Calculated properties

Crystal & Space group & Case & Functional & Remark & Result \\
\hline
bare C54-TiSi2(001) & - & reaction Hf(OtBu)4 → Hf(OtBu)3* + OtBu* (Hf(OtBu)4 = tetrakis(tert-butoxo)hafnium), 1.57 nm² cell & optB88-vdW//r2SCAN+rVV10 & r2SCAN+rVV10 missed its lab check on barriers; the saddle may be that of another motion; the slab has a lower form & activation barrier relative to the adsorbed state 0.77 eV; saddle-point energy relative to the isolated reactants -2.76 eV \\
zinc-blende AlAs & F-43m, cubic & V(Al), lowest formation energy configuration for each q & DD-r2SCAN & the same atoms are lower as another defect; the spin is unsure; not checked against measurements & Ω_rel for q = +1 with EF at the valence-band maximum 4.9 Å^3; defect relaxation volume in charge state +1 at EF = E_CBM 2.0 Å^3; biaxial strain coefficient of the defect formation energy ((001) plane, tensile positive), lowest value over all orientations, charge state +1, Fermi energy at the valence-band edge -50 meV/%; (dE_f/dε_∥)_max over orientations, (001) biaxial strain, tension positive, q = +1, EF = E_VBM -13 meV/%; minimum ∂E_form/∂ε over orientations, uniaxial tension along [110] with lateral relaxation, charge state +1, Fermi level at Ev -24 meV/%; formation energy change per unit tensile strain under [110] uniaxial stress, highest value over orientations, q = +1, EF at the valence band maximum -6 meV/% \\
dissociative attachment of a free electron to SF4Cl (gas phase, products SF4⁻ and Cl) & - & - & B2GP-PLYP-D3(BJ)//ωB97X-D3(BJ) & not checked against measurements & thermochemical threshold Eth(0 K) -1.52 eV \\
the gas-phase dissociative ionization e⁻ + AuMe3(PMe3) → AuMe2(PMe3) + CH3⁺ + 2 e⁻ & - & - & PBE0-D3(BJ)//ωB97X-D3(BJ) & not checked against measurements & thermochemical threshold Eth(0 K) 12.40 eV \\